Calculated properties

Formula  Space group  Case  Functional  Remark  Direct multiphonon capture cross-section at 300 K (electron capture at charge -1) [cm²]
beta-silicon nitride  P63/m  H_i–V_N complex, on N bonded to 3 Si at 1.74 Å on average, magnetization 1 μB per cell at charge -1 and 0 μB per cell at charge -2, not the lowest-energy form at charge -2  HISS + one-dimensional multiphonon theory with HSE06 coupling  one charge is never the lowest (negative U); such values missed their lab check badly, and real capture can be far faster  4.6e-20
Si (silicon)  -  Zn_Si–Sn_Si complex, M_tot = 1 μ_B at q = -1, M_tot = 0 μ_B at q = -2  DD-r2SCAN + one-dimensional multiphonon theory with HSE06 coupling  such values missed their lab check badly, and real capture can be far faster  1.3e-17